PET-OMAD-S (machine-learned potential) gives As2GaIn2P (Cm) a lowest q = 0 optical phonon frequency ν_opt (minus sign if imaginary) of 56.00 cm-1, a κl,avg (300 K) of 15.91 W/mK and a κl,avg (300 K, no isotope scattering) of 15.97 W/mK.
GGA-PBEsol gives Mo3AlGa2Sb3 (Fmm2) (-2.4% biaxial strain in the (100) plane) a lowest q = 0 optical phonon frequency ν_opt (minus sign if imaginary) of 105.5 cm-1.
r²SCAN+D4 gives BaCdOSe (P63mc) (+1.5% biaxial strain in the (0001) plane, other dimensions held) a lowest q = 0 optical phonon frequency ν_opt (minus sign if imaginary) of 40.39 cm-1, an ε∞ (isotropic average) of 4.947, a directionally averaged long-wavelength refractive index of 2.224 and an optical anisotropy Δn (ne − no) of -0.229.
SevenNet-l3i5 (machine-learned potential) predicts that AlRu3Ti2 (P4/mmm) (+3.6% biaxial strain in (001), no Poisson relaxation) has a lowest q = 0 optical phonon frequency ν_opt (minus sign if imaginary) of 88.95 cm-1.
PET-OMat-S (machine-learned potential) predicts that iron monoaluminide (Imma) (pressurized to 2 GPa) (remark: doubtful: it relaxed to a cell whose proportions differ from the given one's by over 8%) has a lowest q = 0 optical phonon frequency ν_opt (minus sign if imaginary) of 160.2 cm-1.
MACE-MPA-0 (machine-learned potential) gives MnFe (Cmmm) a lowest q = 0 optical phonon frequency ν_opt (minus sign if imaginary) of 91.72 cm-1.
GGA-PBEsol gives In5NP3As (Imm2) (-2% uniaxial strain along [100]) a lowest q = 0 optical phonon frequency ν_opt (minus sign if imaginary) of 42.37 cm-1.
HSE predicts that AsBaO6Sb (P312) (pressurized to 16 GPa) has a lowest q = 0 optical phonon frequency ν_opt (minus sign if imaginary) of 119.0 cm-1.
r²SCAN+D3(BJ) predicts that InSSbSe2 (P3m1) has a lowest q = 0 optical phonon frequency ν_opt (minus sign if imaginary) of 41.28 cm-1.
r²SCAN gives HfK2PbTe4 (P2/m) (pressurized to 0.5 GPa) a lowest q = 0 optical phonon frequency ν_opt (minus sign if imaginary) of 38.21 cm-1.
r²SCAN predicts that CoCu7 (Fm-3m) (remark: not the ground state; doubtful) has a lowest q = 0 optical phonon frequency ν_opt (minus sign if imaginary) of 118.0 cm-1.
r²SCAN gives In2Ga3P4Sb (R3m) a lowest q = 0 optical phonon frequency ν_opt (minus sign if imaginary) of 39.67 cm-1.
r²SCAN gives Al5Sn (Cmmm) a lowest q = 0 optical phonon frequency ν_opt (minus sign if imaginary) of 47.99 cm-1.
MACE-MPA-0 (machine-learned potential) gives MgNi4Zr (F-43m) a lowest q = 0 optical phonon frequency ν_opt (minus sign if imaginary) of 111.1 cm-1.
r²SCAN gives CoLaMnP2 (I-4m2) (in the SrMnCoP2 lattice) a lowest q = 0 optical phonon frequency ν_opt (minus sign if imaginary) of 104.0 cm-1.
PET-OMat-S (machine-learned potential) gives chromium disilicide (Fddd) (+3% biaxial strain in (001), no Poisson relaxation) a lowest q = 0 optical phonon frequency ν_opt (minus sign if imaginary) of 168.5 cm-1.
rVV10 gives ordered Sr0.5Ca0.5Bi2O4 (Cm) (biaxial ε∥ = +1.2%, (100) plane) a lowest q = 0 optical phonon frequency ν_opt (minus sign if imaginary) of 34.99 cm-1.
GGA-PBEsol predicts that Ba2IrO4 (I4/mmm) (-0.5% biaxial strain in the (110) plane) has a lowest q = 0 optical phonon frequency ν_opt (minus sign if imaginary) of 94.63 cm-1.
HSE gives CsCl-type InRh (Pm-3m) (biaxial ε∥ = -0.8%, (110) plane) a lowest q = 0 optical phonon frequency ν_opt (minus sign if imaginary) of 170.8 cm-1.
PET-MAD-S 1.6 (machine-learned potential) gives Cd4PbS5 (I4/mmm) a lowest q = 0 optical phonon frequency ν_opt (minus sign if imaginary) of 38.67 cm-1.
rVV10 predicts that GeSb2Te4 (R3m) (+0.75% shear strain between [1-100] and [0001]) has a lowest q = 0 optical phonon frequency ν_opt (minus sign if imaginary) of 31.50 cm-1.
GGA-PBEsol predicts that anti-CdCl2-type yttrium hypocarbide (biaxial ε∥ = -1.6%, (0001) plane) has a lowest q = 0 optical phonon frequency ν_opt (minus sign if imaginary) of 138.7 cm-1.
GGA-PBEsol predicts that In4Rb (I4/mmm) has a lowest q = 0 optical phonon frequency ν_opt (minus sign if imaginary) of 40.66 cm-1, a phonon-induced electrical resistivity parallel to the basal plane at 300 K of 16.08 μΩ·cm, a ρph(300 K) along c of 50.43 μΩ·cm, an electron-phonon mass enhancement parameter λ of 0.382 and an electron MFP at 300 K of 10.80 nm.
r²SCAN predicts that ordered ZnS0.4Se0.6 (I-4m2) has a lowest q = 0 optical phonon frequency ν_opt (minus sign if imaginary) of 56.87 cm-1, a κl,avg (300 K) of 14.87 W/mK, a lattice contribution to the thermal conductivity normal to the c axis at 300 K of 16.56 W/mK and a κl,avg (300 K, no isotope scattering) of 15.53 W/mK.
r²SCAN gives CdPdRhSc (F-43m) (in the ScRhNiCd lattice) a lowest q = 0 optical phonon frequency ν_opt (minus sign if imaginary) of 157.2 cm-1.
GGA-PBEsol gives AsBi3Nb3Ta (Pmm2) a lowest q = 0 optical phonon frequency ν_opt (minus sign if imaginary) of 41.88 cm-1.
HSE predicts that Cs2RbTlCl4 (I4/mmm) (+2% uniaxial strain along [001]) has a lowest q = 0 optical phonon frequency ν_opt (minus sign if imaginary) of -48.62 cm-1.
r²SCAN gives calcium wolframate (I41/a) a lowest q = 0 optical phonon frequency ν_opt (minus sign if imaginary) of 84.78 cm-1, a κl,avg (300 K) of 2.877 W/mK, a lattice contribution to the thermal conductivity normal to the c axis at 300 K of 3.017 W/mK, a κL,c(300 K) of 2.597 W/mK and a κl,avg (300 K, no isotope scattering) of 2.886 W/mK. When CaWO4 (I41/a) is measured, the thermal conductivity is 4.6 W/(m K) (single crystal).
r²SCAN gives Al2GaN3 (I-4m2) a lowest q = 0 optical phonon frequency ν_opt (minus sign if imaginary) of 227.6 cm-1, a κl,avg (300 K) of 132.5 W/mK, a lattice contribution to the thermal conductivity normal to the c axis at 300 K of 156.5 W/mK and a κl,avg (300 K, no isotope scattering) of 139.1 W/mK.
MACE-MPA-0 (machine-learned potential) gives AlNbRu (Cmcm) a lowest q = 0 optical phonon frequency ν_opt (minus sign if imaginary) of 84.94 cm-1.
PET-OMat-S (machine-learned potential) gives In3Ni3Pd2 (P-62m) a lowest q = 0 optical phonon frequency ν_opt (minus sign if imaginary) of 58.42 cm-1.
GGA-PBEsol predicts that Al2GaIr6Zn3 (Immm) has a lowest q = 0 optical phonon frequency ν_opt (minus sign if imaginary) of 81.57 cm-1.